{"formula": "adsorbate-free Cu(100)", "case": "surface Cu atom (bonded to 12 Cu, and to N of the adsorbate; 1.7 Å below the adsorbate-free surface's top heavy atom) beside adsorbed atomic N, θ = 0.99 nm⁻²", "xc": "r²SCAN on r²SCAN+rVV10 geometries", "ground-state Bader charge of Cu [e]": 0.15, "q_Bader(Cu) with the core hole (hole charge included) [e]": 0.67}